Simulation summary

## NiPd2Cu2 (space group C2/m, no. 12)
r2SCAN results
remark: metallic, and in good metals electrons carry most of the heat
ratio of bulk modulus to shear modulus: 3.14
longitudinal wave velocity: 4.90 km s⁻¹
shear sound velocity: 2.32 km s⁻¹
average acoustic velocity: 2.61 km s⁻¹
θ_D: 332 K
κ_L,min: 0.97 W/(m K)

## Zr2TiO6 (space group P42/mnm, no. 136)
r2SCAN results
effective mass of electrons in the (001) plane: 4.4 m_0
c-axis electron effective mass: 1.9 m_0

## Sr2AgGa (space group P4/mmm, no. 123)
r2SCAN results
C_abs/V of a small sphere in water (400–700 nm): 35 μm²/μm³
C_abs/V of a small sphere in water (700–1350 nm): 8.3 μm²/μm³

## gamma-lithium metaborate
r2SCAN results
basal-plane hole effective mass: 2.0 m_0
hole effective mass along [001]: 1.6 m_0

## rock-salt gallium(II) telluride
r2SCAN results
remark: metallic, and in good metals electrons carry most of the heat
ratio of bulk modulus to shear modulus: 2.33
longitudinal wave velocity: 3.60 km s⁻¹
shear sound velocity: 1.88 km s⁻¹
average acoustic velocity: 2.10 km s⁻¹
θ_D: 214 K
κ_L,min: 0.48 W/(m K)
experiment: GaTe (monoclinic, C2/m): Debye temperature = 158 K

## elemental mercury (space group P6/mmm, no. 191)
r2SCAN results
N_5d(E_F) of Hg in states/(eV·Hg atom): 0.002

## NpAsTe (space group P21/m)
r2SCAN+rVV10 results
intraband plasma frequency: 2.08 eV
Fermi velocity v_F (rms): 3.99 ×10⁵ m/s
ρλ: 51.9 ×10⁻¹⁶ Ω m²
ω_p,min: 0.96 eV
highest plasma frequency ω_p in any direction: 2.71 eV
best-axis ρλ: 36.3 ×10⁻¹⁶ Ω m²

## Ti3O5(SO3) (space group P1)
r2SCAN+U shifted to the HSE06 gap results
index of refraction at 43° to the a-axis for a wavelength of 589 nm: 2.03
index of refraction at 30° to the b-axis for a wavelength of 589 nm: 2.19
refractive index n for 589 nm light polarised at 41° to the c axis: 2.23